Simulation summary

With r2SCAN+rVV10 with HSE06 band edges, we obtain for a missing tin atom in calcium tin arsenide Ca5Sn2As6 in Pbam, No. 55 a (2+/0) transition level above the valence band of 0.34 eV, a (2+/0) transition level below the conduction band of 0.46 eV, a (0/2-) transition level above the valence band of 0.60 eV and a (0/2-) transition level below the conduction band of 0.20 eV. With hybrid DFT (HSE06), we obtain for the (051) surface of Cu2SiO3 in Imm2 (ending in half a plane of O over Cu, from the bulk band edges) an IP of 6.82 eV. Calculations on Sr on Pb's site in Pb5O4(SO4) in P21/c (site 4e at 0.14 0.59 0.38, in the growth that favours it most) with r2SCAN with HSE06 band edges yield a formation energy E_f of the defect with charge 0 for a Fermi level at the top of the valence band of 1.03 eV. With DFT (r2SCAN), we obtain for the (0001) surface of EuAl2Ge2 in P-3m1 (ending in half a plane of Eu over Ge) a local moment on the europium atoms nearest the surface of 6.87 μ_B. Calculations on the (101) surface of BaSr2GaO4F in I4/mcm, No. 140 (top layer a half-occupied layer of O2F, then Sr) with DFT (r2SCAN) yield a calculated energy gap at the surface of 3.40 eV. Calculations on the (011) surface of Ba2Bi3 in Immm (ending in Bi over Ba) with r2SCAN+rVV10 yield a workfunction of 3.29 eV. Calculations on a missing barium atom in Ba3ZnON2 in P4/mmm, No. 123 (1a position with (x, y, z) = (0, 0, 0)) with r2SCAN with HSE06 band edges yield a (0/1-) acceptor level above the valence band of 0.00 eV, a (0/1-) acceptor level below the conduction band of 1.29 eV, a (1-/2-) double acceptor level above the valence band of 0.01 eV and a (1-/2-) double acceptor level below the conduction band of 1.28 eV. Calculations on a missing silicon atom in Cd2SiAs4 in Pnma, No. 62 (in the growth environment that most promotes this defect) with r2SCAN with HSE06 band edges (remark: further charges may be stable) yield a formation energy (E_F = E_g/2) of 1.30 eV.